| Compound | Space group | System | Theory | Remark | Result |
|---|---|---|---|---|---|
| non-crystalline In–Ga–Zn oxide with [In]:[Ga]:[Zn] = 2:1:2 | - | O atom (bonded to 3 In and 1 Zn; 3.10 Å from the defect) at an O vacancy holding one H (charge +1; as H on metal; the missing O was bonded to 3 In; nearest metals In at 2.1 Å, In at 2.1 Å, In at 2.6 Å, In at 3.3 Å and Zn at 3.5 Å) | r2SCAN | such values missed their lab check; a learned potential made the glass | quadrupole coupling C_Q of ¹⁷O 2.02 MHz; field-gradient asymmetry η 0.36 |
| polar orthorhombic (Pca21) ZrO2 with Sn on 6.25% of the cation sites | - | stress-free, one quasi-random Zr30Sn2O64 cell, single domain, axis 1 the long one and 3 along the polarization as counted from fluorite | r2SCAN+rVV10 | not checked against measurements | elastic constant C11 334 GPa; elastic constant C22 379 GPa; elastic constant C33 366 GPa; elastic constant C23 118 GPa; elastic constant C13 88 GPa; elastic constant C12 128 GPa |
| bare Si(100), with buckled dimers (p(2×2)) | - | Cl atom (bonded to Si of the surface) of reacted HCl (split into Cl (on Si) and H (on Si)), coverage 0.85 per nm² | HSE06 ΔSCF on r2SCAN+rVV10 geometries | not checked against measurements; other products may be lower | core-level Cl 2p3/2 binding-energy shift (relative to Cl bonded to H in gaseous HCl) -3.44 eV |
| beta-Si3N4 | P63/m | Ag on Si's site, net spin 1 μB at charge -2 and 0 μB at charge -3 | DD-r2SCAN | such values missed their lab check | vertical emission energy if radiative (electron capture at charge -2) 2.55 eV; vertical photoionization energy (electron release from charge -3) 3.90 eV; vertical emission energy if radiative (hole capture at charge -3) 3.05 eV; vertical photoionization energy (hole release from charge -2) 4.40 eV |
| bare TiN(100) versus amorphous SiO2 with 4.1 OH per nm² | - | initial uptake of bis(cyclopentadienyl)dimethylhafnium with no inhibitor, precursor at 10 Pa | transition-state theory on rev-vdW-DF2//r2SCAN+rVV10 (no better than guessing on published processes) | this method missed its lab check on sticking probabilities; first steps on ideal surfaces, not a film's selectivity; one patch of a glass that a learned potential made; the limits are for a further step that takes 1 s or no time; the slab has a lower form; this approach missed its lab check on selectivity | lower limit of log10 of the uptake rate on TiN(100) over that on SiO2 (150 °C) -12.8; lower limit of log10 of the uptake rate on TiN(100) over that on SiO2 (250 °C) -11.7; lower limit of log10 of the uptake rate on TiN(100) over that on SiO2 (350 °C) -12.1; upper limit of log10 of the uptake rate on TiN(100) over that on SiO2 (150 °C) -8.6; upper limit of log10 of the uptake rate on TiN(100) over that on SiO2 (250 °C) -8.0; upper limit of log10 of the uptake rate on TiN(100) over that on SiO2 (350 °C) -7.2 |
| ethylenediamine-promoted aqueous Si-O bond breaking by H2O in the Si(CH3)3-OSiH3 cluster model of low-k carbon-doped oxide | - | 3 added explicit waters, c(etchant) = 1 mol/L, along the associative path | PBE0-D3(BJ)/SMD//B3LYP-D4 | this method missed its lab check | Gibbs energy of the reactant complex relative to the separated reactants (25 °C) 22.0 kJ/mol; Gibbs energy of the first transition state relative to the separated reactants (Si-O forms and H transfer, 25 °C) 90.7 kJ/mol; Gibbs energy of the intermediate relative to the separated reactants (adduct, 25 °C) 85.9 kJ/mol; Gibbs energy of the second transition state relative to the separated reactants (Si-O breaks, 25 °C) 88.6 kJ/mol; Gibbs energy of the product complex relative to the separated reactants (25 °C) 20.5 kJ/mol |
| Si2ON2 (disilicon dinitride oxide) | Cmc21 | Ba_Si | r2SCAN with HSE06 band edges | a further charge may be stable | highest stable charge 0.00 e; lowest stable charge -2 e |
| Ge-doped, O-deficient polar orthorhombic Pca2_1 ZrO2 with Ge on 6.25% of cation sites and uncompensated vacancies on 3.12% of O sites | - | 0 GPa, Zr30Ge2O62 quasirandom supercell, single configuration | PBEsol | not checked against measurements | mean static permittivity (at fixed strain) 30.9; mean optical permittivity 5.59; static permittivity along the long axis a (at fixed strain) 32.3; static permittivity along b (at fixed strain) 29.3; static permittivity along the polar axis c (at fixed strain) 30.9 |
| gaseous MoCl3(NMe2) | - | name: trichloro(dimethylamido)molybdenum | B2GP-PLYP-D3(BJ)//ωB97X-D3(BJ) | not checked against measurements; spin-contaminated | vertical ionization energy 7.92 eV; adiabatic ionization energy 7.48 eV |
| clean (111) surface of copper | - | reaction Hf(OtBu)4 → C16H35HfO4* + H* (by C-H scission; Hf(OtBu)4 = tetrakis(tert-butoxo)hafnium) at a full inhibitor layer of acetylacetone (enol) (bound by Hacac → C5H7O2* + ½ H2; 2.7 per nm²), surface cell area 1.48 nm², p = 10 Pa | transition-state theory on rev-vdW-DF2//r2SCAN+rVV10 | not checked against measurements; the inhibitors move aside, over an unknown barrier; with estimated vibrations | Arrhenius activation energy of the reaction from the adsorbed state (250 °C) 1.32 eV; log10 of the rate constant of the reaction from the adsorbed state in s⁻¹ (250 °C) -1.2; log10 of the reverse rate constant in s⁻¹ (250 °C) 5.3; log10 of the reaction probability per collision (250 °C) -18.1 |
| the aqueous cleavage of the Si-N bond of Si(NH2)3-NHSiH3 (a cluster model of silicon nitride) by H2PO4⁻ | - | 3 further explicit waters, etchant at 1 mol/L, associative path | ωB97M-V/SMD//B3LYP-D4 | this method missed its lab check | electronic energy of the reactant complex relative to the separated reactants -53.4 kJ/mol; electronic energy of the first transition state relative to the separated reactants (Si-O forms) -44.1 kJ/mol; electronic energy of the first intermediate relative to the separated reactants (adduct) -98.7 kJ/mol; electronic energy of the second transition state relative to the separated reactants (H transfer) -66.9 kJ/mol; electronic energy of the second intermediate relative to the separated reactants (adduct) -91.8 kJ/mol; electronic energy of the third transition state relative to the separated reactants (Si-N breaks) -63.3 kJ/mol |
| wurtzite-phase AlN(0001) layer between two aluminum (001) contacts held at the same potential | - | tFE = 8 cation layers, Al (fcc) strained to the FE, abrupt interfaces, single domain, P pointing toward higher layer numbers | r2SCAN+rVV10 | not checked against measurements; an electrode reconstructed | mean cation Bader charge in cation plane 7 2.39 e; mean cation Bader charge in cation plane 8 2.17 e |